Calculations on one impact of a neutral 25 eV Cl atom on initially bare Si(100), with buckled dimers (p(2×2)), after adding 13.5 F per nm² (incident along the normal, aimed at a point 0.1 Å from the highest Si atom, on a line that passes 1.30 Å from F 0.8 Å above the top and 1.50 Å from F 0.6 Å above the top, slab at 0 K, depths below the host's highest atom, negative above it) with r²SCAN molecular dynamics (remark: one trajectory, not a mean) yield a distance of the incident particle from the nearest target atom 0.8 fs into the simulation of 3.27 Å, a distance of the incident particle from the nearest target atom 6.1 fs into the simulation of 2.71 Å, a distance of the incident particle from the nearest target atom 11.5 fs into the simulation of 2.19 Å, a distance of the incident particle from the nearest target atom 17 fs into the simulation of 1.80 Å, a distance of the incident particle from the nearest target atom 23.2 fs into the simulation of 1.50 Å and a distance of the incident particle from the nearest target atom 27.9 fs into the simulation of 1.71 Å.
Calculations on O diffusion along the Σ7 (321)[-111] symmetric tilt grain boundary in bcc Mo with RPBE (remark: the same calculation in r2SCAN missed its lab check) yield a segregation energy relative to the most stable site in bulk Mo (negative = favourable) of -2.23 eV.
With hybrid DFT (HSE06), we obtain for the F–O complex (F_{i}–O_{i}) in diamond-cubic Ge (at the measured lattice, charge +1, Cs symmetry, local vibrational mode: the highest of 4, an asymmetric Ge-O-Ge stretch) a harmonic vibrational frequency (64-site supercell, single k-point) of 782 cm-1.
With PBE0-D3(BJ)//ωB97X-D3(BJ), we obtain for the reaction of Pt(CH3)2(CO)2 with HI to form Pt(CH3)I(CO)2 and CH4 in the gas phase (remark: the same calculation in ωB97M-V missed its lab check on transition metals' reaction enthalpies) a heat of reaction ΔH at 298 K of -135.0 kJ/mol.
Calculations on the reaction of SiHCl3 with HBr to form SiHBrCl2 and HCl in the gas phase with r²SCAN-D4//ωB97X-D3(BJ) (remark: the same calculation in ωB97M-V missed its lab check on activation energies) yield an enthalpic barrier at 298 K from infinitely separated reactants along the singlet reaction path of 137.3 kJ/mol.
Calculations on one H2O molecule in glassy CaMgSi2O6 (at one cell's bottleneck, centred 1.51 Å from the nearest atom of the undisturbed glass, closest contact H to O 1.24 Å) with rev-vdW-DF2 on r²SCAN+rVV10 geometries (remark: not checked against measurements; a learned potential made the glass; bonds of the glass change; for the intact gas, which may also react with the glass; the gas reacts beyond the saddle; a lower path may be missing) yield a permeation energy barrier ΔE_perm (top of the easiest pathway through the glass, with the free gas as zero) of 1.06 eV and a migration barrier from the lowest-energy site to the highest saddle point on the most favorable path through the glass of 2.25 eV.
With HSE06 + one-dimensional multiphonon theory, we obtain for the Ca–P complex (Ca_{Ga}–P_{N}) in alpha-GaN (net spin 0 μB at charge +1 and 1 μB at charge 0, in a metastable form at charge +1) (remark: it has rearranged away from the named sites; the carrier changes its orbital on the way; one vibration describes it poorly; from an extrapolated curve; other routes probably dominate; such values missed their lab check badly, and real capture can be far faster) an electron-capture cross section of the +1 charge state at 300 K, direct multiphonon process of 2e-15 cm², an electron-capture cross section of the +1 charge state at 150 K, direct multiphonon process of 1.2e-15 cm², an electron-capture cross section of the +1 charge state at 450 K, direct multiphonon process of 2.4e-15 cm², a direct multiphonon rate coefficient for electron capture at T = 300 K into the defect with initial charge q = +1 of 5.3e-08 cm³/s, a thermal activation energy of σ_n near 300 K, electron capture at q = +1 of 0.02 eV and a hole-capture cross section of the 0 charge state at 300 K, direct multiphonon process of 3.9e-21 cm².
Calculations on the band of the bend of OH bonded to two Zn (one mode per cell) at the reacting site after the step O-H* + TiCl4 → O-TiCl3* + HCl on InGaZnO4 (amorphous, surface OH: 6.9 nm⁻²) (1.2 nm² cell) with DFT (PBEsol) (remark: not checked against measurements; one small patch, and a learned potential made the glass; the product may have lower forms; rough, from few k-points) yield a sum of the two in-plane components of the infrared intensity per cell of 250 km/mol.
With DFT (r2SCAN), we obtain for an O atom (bonded to 3 Zn; 3.11 Å from the defect) at an O vacancy holding one H (charge -1; as H on metal; the missing O was bonded to 2 Ga and 1 Zn; nearest metals Ga at 1.7 Å, Zn at 1.9 Å, Ga at 2.5 Å, Zn at 3.2 Å and Ga at 3.3 Å) in a-In–Ga–Zn–O with cation ratio In:Ga:Zn = 1:3:6 (remark: such values missed their lab check; a learned potential made the glass; it may ionize in a larger cell; metals trap two of the electrons, and in HSE06 such forms are almost never as stable as charge +1) a ¹⁷O NMR quadrupolar coupling parameter C_Q of 4.60 MHz and an asymmetry η_Q of the quadrupole coupling tensor of 0.33.
Calculations on antipolar orthorhombic (Pbca) Hf0.5Zr0.5O2 with Al on 6.25% of the cation sites and H on 3.12% of the anion sites (stress-free, one quasi-random Hf15Zr15Al2O62H2 cell) with DFT (r2SCAN) (remark: not checked against measurements) yield a relative energy with respect to the ferroelectric Pca2_1 phase of 4.5 meV per formula unit.
Calculations on Cl loss from AlCl3* to give AlCl2* and Cl* on the Al-terminated (110) facet of Al3Ta already carrying 15.1 F adatoms per nm² (1.4 nm² cell) with optB88-vdW//rev-vdW-DF2 (remark: the same calculation in rev-vdW-DF2 missed its lab check on clean surfaces' barriers; the surface itself rearranges; counts from the reactant's rearranged layer; the search may have missed a lower arrangement of the layer; may include a further rebuilding of the surface; any barrier to entering the layer is left out) yield an E_TS − E(gas-phase reactant) of -1.49 eV.
With r²SCAN+rVV10, we obtain for the band of the torsion of CH3 bonded to C (the lower in wavenumber of 2 such; one mode per cell) at the reacting site after the step SiH3(NiPr2) → SiH3* + NiPr2* on clean Ru(0001) (1.0 nm² cell) (remark: not checked against measurements; the product may have lower forms) an out-of-plane IR intensity per cell of 0.4 km/mol.
With DFT (PBEsol), we obtain for layered perovskite Sr4Ti3O10 (Ruddlesden-Popper type) with Pb occupying 1 of the Sr sites in every 2 formula units (stress-free, space group P1, the ideal Ruddlesden-Popper cell's axes a ≤ b, single domain at 0 K and fixed strain) (remark: the same calculation in r2SCAN+rVV10 missed its lab check; a very soft mode makes the permittivity uncertain along one axis; functionals disagree over twofold along one direction; the cell is polar, so this may be a frozen ferroelectric's response) a mean static relative permittivity of 310, a static κ along the a axis of 620, a static relative permittivity along the b axis of 246 and a static permittivity ε_c of 60.9.
With G0W0@ωB97X-D3(BJ)//ωB97X-D3(BJ), we obtain for gaseous IrCp(py) (name: (cyclopentadienyl)(pyridine)iridium) (remark: not checked against measurements) a BE of occupied level 19 (levels counted from the highest, degeneracies grouped) of 20.0 eV, a BE of occupied level 20 (levels counted from the highest, degeneracies grouped) of 23.0 eV, a BE of occupied level 21 (levels counted from the highest, degeneracies grouped) of 25.1 eV, a BE of occupied level 22 (levels counted from the highest, degeneracies grouped) of 27.4 eV and a BE of occupied level 23 (levels counted from the highest, degeneracies grouped) of 28.2 eV.
Calculations on a Ge atom (bonded to 1 O at 1.78 Å and 3 Ge at 2.47 to 2.54 Å; 1.5 Å from the defect's centre; 1.2 Å into the Ge from the interface) at an O vacancy (charge 0; 0.1 Å into the amorphous GeO2 from the interface) in a stack of GeO2/Ge(001) interface with PBEsol ΔSCF on HSE06 geometries (remark: atoms' shifts narrowly missed their lab check; one small model of the interface) yield a germanium 2p core-electron binding energy relative to its average inside the Ge with the defect absent of 0.54 eV, a germanium 2p chemical shift excluding final-state screening, referred to the average photoemission line inside the Ge without the defect of 0.22 eV and a total minus initial-state Ge 2p binding energy shift, both relative to the interior average of the defect-free Ge of 0.32 eV.
With HSE06 on r²SCAN+rVV10 geometries, we obtain for a vacuum-separated ZrO2 (100) slab containing 6 cation planes and constructed from the antipolar orthorhombic structure (space group Pbca) (indexed on a 10.1 × 5.3 × 5.1 Å cell, with 2 HCl taken up on each face per 27 Å² cell) (remark: not checked against measurements; the bare film is only metastable; sensitive to the arrangement of H) a change in ionization potential relative to the bare film (from the bulk VBM, averaged over both surfaces) of 1.12 eV.